First-principles data

## gaseous BMe2(OtBu), name: (tert-butoxy)dimethylborane
G0W0@ωB97X-D3(BJ)//ωB97X-D3(BJ) results
ionization energy of occupied level 1, counted from the highest, degenerate levels grouped: 10.2 eV
ionization energy of occupied level 2, counted from the highest, degenerate levels grouped: 11.0 eV
ionization energy of occupied level 3, counted from the highest, degenerate levels grouped: 11.5 eV
ionization energy of occupied level 4, counted from the highest, degenerate levels grouped: 12.9 eV
ionization energy of occupied level 5, counted from the highest, degenerate levels grouped: 13.4 eV
ionization energy of occupied level 6, counted from the highest, degenerate levels grouped: 13.9 eV

## gaseous GeH2(OH)2, name: dihydroxygermane
G0W0@ωB97X-D3(BJ)//ωB97X-D3(BJ) results
ionization energy of occupied level 1, counted from the highest, degenerate levels grouped: 11.7 eV
ionization energy of occupied level 2, counted from the highest, degenerate levels grouped: 12.0 eV
ionization energy of occupied level 3, counted from the highest, degenerate levels grouped: 12.2 eV
ionization energy of occupied level 4, counted from the highest, degenerate levels grouped: 13.7 eV
ionization energy of occupied level 5, counted from the highest, degenerate levels grouped: 13.9 eV
ionization energy of occupied level 6, counted from the highest, degenerate levels grouped: 15.4 eV

## gaseous CuCp(CNMe), name: (cyclopentadienyl)(methyl isocyanide)copper
G0W0@ωB97X-D3(BJ)//ωB97X-D3(BJ) results
remark: not checked against measurements
ionization energy of occupied level 1, counted from the highest, degenerate levels grouped: 7.1 eV
ionization energy of occupied level 2, counted from the highest, degenerate levels grouped: 8.8 eV
ionization energy of occupied level 3, counted from the highest, degenerate levels grouped: 9.3 eV
ionization energy of occupied level 4, counted from the highest, degenerate levels grouped: 9.7 eV
ionization energy of occupied level 5, counted from the highest, degenerate levels grouped: 12.2 eV
ionization energy of occupied level 6, counted from the highest, degenerate levels grouped: 12.3 eV